{"compound": "MgCo2Al3", "space_group": "P4/mmm, tetragonal", "method": "r2SCAN", "Co 3d contribution to N(EF) in states per eV per Co atom": 0.40, "Al 3p contribution to N(EF) in states per eV per Al atom": 0.25}
{"compound": "KZn4As3", "space_group": "R-3m, rhombohedral", "method": "r2SCAN", "average electron effective mass [m0]": 0.13}
{"compound": "HfMn6Ga6", "space_group": "Imm2, orthorhombic", "method": "r2SCAN", "density of states at the Fermi level [per eV per atom]": 0.38}
{"compound": "YbPSe4", "space_group": "P-1, triclinic", "method": "r²SCAN+rVV10", "Yb 5d contribution to N(EF) in states per eV per Yb atom": 0.057, "Yb 4f contribution to N(EF) in states per eV per Yb atom": 1.96, "P 3p contribution to N(EF) in states per eV per P atom": 0.009, "Se 4p contribution to N(EF) in states per eV per Se atom": 0.22}